First-principles data

HSE06 hybrid DFT predicts that a neutral S vacancy (site 5 of 5) in Cd6HgS5Se2 [R3m] (42-atom cell) has an avg. 1NN radial relaxation around the defect (+ outward, − inward) of -0.230 Å and a largest displacement of a host atom of 0.630 Å. DFT (PBEsol) gives AgAu3Hg4S4 [P-1] a formation enthalpy of -0.09 eV per atom.